Cl occupying the oxygen site in amorphous 10:1:1 In-Ga-Zn oxide, O site with original O–In bond lengths of 2.15, 2.15, 2.21 and 2.21 Å, E_F at the CBM, referenced to ½Cl2 and ½O2 / DD-PBE0 (remark: a learned potential made the glass; not checked against measurements; one site in one model) / defect formation energy E^f[X^q] for q = +1 2.98 eV